r2SCAN predicts that Pd_{Mg}[0] in Pd3Sc3Mg2 [P63/mcm] (32-atom host supercell, chemical potentials taken from the elemental phases) has a formation energy of -0.49 eV.
r2SCAN gives the (10-10) surface of BaCu2Al [P63/mmc] (11.1 Å film) a work function of 2.75 eV.
PBEsol predicts that Mg_{Bi} in Au6GeBi2 [P-3] (1-in-6 replacement) has a density of states within about 0.4 eV of the Fermi level of 0.337 states/eV per atom.
PBEsol predicts that Al2InIr3 [P4/mmm] has a density of states within about 0.4 eV of the Fermi level of 0.250 states/eV per atom.
PBEsol gives Sc_{Ti} in L12 Rh3Ti (1-in-8 replacement) a substitution energy of 0.28 eV.
r2SCAN predicts that a neutral V vacancy in RbVN2 [Fd-3m] (32-atom cell) has a mean outward shift of the defect site's first shell of neighbours of 0.134 Å and a largest shift of a host atom of 0.551 Å.
r2SCAN predicts that KTcO3 [P21/m] (remark: doubtful) has a hole mass (harmonic mean over directions) of 5.283 m_e.
PBEsol predicts that a slab model of the (101) surface of tantalum diarsenide (slab thickness of about 10 Å) has a lattice constant a of 3.393 Å, a lattice constant b of 9.144 Å, a mean distance to the nearest neighbour of 2.659 Å and a height between the outermost atoms of 8.564 Å.
r2SCAN predicts that Si5C7 [Pmm2] has a lattice constant a of 2.939 Å, a lattice constant b of 3.011 Å and a lattice constant c of 13.30 Å.
HISS gives the (11-20) face of NiCoFe2 [R3m] (7.4 Å slab) a calculated band gap of 0.00 eV.
r²SCAN+rVV10 gives Fe2Te [P-3m1] (remark: doubtful) a shear modulus (Hill average) of 22.96 GPa, a Young's modulus (Hill average) of 58.05 GPa, an elastic constant C11 of 125.6 GPa, an elastic constant C12 of 47.53 GPa, an elastic constant C13 of 10.38 GPa and an elastic constant C33 of 44.61 GPa.
PBEsol gives the (11-20) face of CoLiNa2H6 [P-3m1] (7.5 Å slab) an ionization potential of 4.20 eV.